* underdense amorphous InGaZnO4 of density 5.53 g/cm³, O atom (bonded to 1 In, 1 Ga and 1 Zn; to 1 In, 1 Ga and 2 Zn without the defect; 2.89 Å from the defect) at interstitial H (charge +1; as a hydroxyl; nearest metals Ga at 2.5 Å, In at 2.7 Å, In at 2.7 Å, In at 2.8 Å and Zn at 3.1 Å): HSE06 on r2SCAN geometries (remark: such values missed their lab check; a learned potential made the glass) C_Q(¹⁷O) 3.94 MHz